Computed values

harmonic transition-state theory on r2SCAN+rVV10//rev-vdW-DF2 gives the reaction Ru(cymene)(chd)* → Ru(cyclo[CH2CHCHCHCHCH])(cymene)* + H* on Ru(10-15) precovered with 11.8 H per nm² (1.69 nm² cell, chd: 1,3-cyclohexadiene, cymene: p-cymene) (remark: the same calculation in rev-vdW-DF2 missed its lab check on clean surfaces' barriers; an adsorbate's ring lies on the surface, and has nearly left its metal; an adsorbed state may be short-lived; it may split as it lands; no saddle, as the path falls straight to the products; may be too fast, as any rise to the separated fragments isn't counted) a log10 k_fwd (s⁻¹) at 200 °C of 12.6, a log10 k_fwd (s⁻¹) at 300 °C of 12.6 and a log10 k_fwd (s⁻¹) at 400 °C of 12.6.
harmonic transition-state theory on RPBE//rev-vdW-DF2 gives the reaction CH3CH2OH* → CH2CH2OH* + H* on Ir(111) precovered with 2.9 PF3 per nm² (1.03 nm² cell) a log10 k_fwd (s⁻¹) at 200 °C of 1.6, a log10 k_fwd (s⁻¹) at 300 °C of 3.4, a log10 k_fwd (s⁻¹) at 400 °C of 4.6 and a log₁₀(k_−1/s⁻¹), reverse step, per site with θ = 1 for each reacting adsorbate, T = 300 °C of 6.9.
harmonic transition-state theory on RPBE//rev-vdW-DF2 gives Rh(CH2CHCH2)(ads) → Rh(ads) + CH2CHCH2(ads) on Rh(100) (remark: an earlier saddle may be higher) a log10 k_fwd (s⁻¹) at 200 °C of 9.2, a log10 k_fwd (s⁻¹) at 300 °C of 9.8, a log10 k_fwd (s⁻¹) at 400 °C of 10.2 and a log₁₀(k_−1/s⁻¹), reverse step, per site with θ = 1 for each reacting adsorbate, T = 300 °C of 9.4.